First-principles data

crystal & case & functional & remark & electronic dielectric constant ε∞ along b \\
\hline
anatase-phase TiO₂ in which 2 La and 1 W replace Ti atoms in a cell of 8 formula units & stress-free P1 structure, lowest-energy arrangement identified, parent anatase axes, a ≤ b & PBEsol & the same calculation in PBEsol on the r2SCAN+rVV10 structure missed its lab check; the anatase cell is probably only metastable; the anatase cell is partly reconstructed & 4.96 \\